Calculated properties

When thiogallate-type CdAl2S4 is calculated with HSE (remark: doubtful: it includes the strain energy of another functional's geometry), the formation energy is -1.12 eV/atom. When Rb2RuClBr5 (space group I4mm) is calculated with mBEEF (remark: doubtful: the cell isn't fully relaxed), the formation energy is -1.26 eV/atom.